First-principles data

Ga4GeSb2Te (Cm)
functional: SevenNet-0+D3(BJ) (machine-learned potential)
formation energy: -0.09 eV per atom

Ru5WSi4 (P4/mmm)
functional: HSE06
formation energy: -0.70 eV per atom

Co6Hf4InMg3 (Pm)
functional: vdW-DF2
formation energy: -0.18 eV per atom

LiCaP (P63/mmc)
functional: PET-OMat-S (machine-learned potential)
formation energy: -1.02 eV per atom

Hg2Pb3S4Te (R3m)
functional: PBEsol
formation energy: -0.32 eV per atom

SnHfS2Se2 (P-3m1)
functional: rev-vdW-DF2
formation energy: -0.97 eV per atom

ordered InP0.6As0.4 (C2)
functional: PET-OMat-S (machine-learned potential)
formation energy: -0.23 eV per atom

C5H5NTe3 (P-1)
functional: r²SCAN+D3(BJ)
formation energy: 0.29 eV per atom

ordered Fr2MgTe0.5Se1.5 (Cm)
functional: PBEsol
formation energy: -1.15 eV per atom

VNb4B6 (Cmmm)
functional: PET-OMat-S (machine-learned potential)
formation energy: -0.73 eV per atom

Mg3Zr2Hf (I4/mmm)
functional: r²SCAN
formation energy: 0.12 eV per atom

P2WO6 (C2/m)
functional: PBEsol
formation energy: -1.50 eV per atom

vanadyl molybdate (P4/n)
functional: r²SCAN
formation energy: -2.35 eV per atom

SnInCu6 (P-6m2)
functional: LAK
remark: doubtful: it includes the strain energy of another functional's geometry
formation energy: 0.06 eV per atom

Al6CuRh5 (Cmmm)
functional: optB86b-vdW
remark: doubtful: it includes the strain energy of another functional's geometry
formation energy: -0.91 eV per atom

ScHf2Mg2 (I4/mmm)
functional: PET-OMat-S (machine-learned potential)
formation energy: 0.06 eV per atom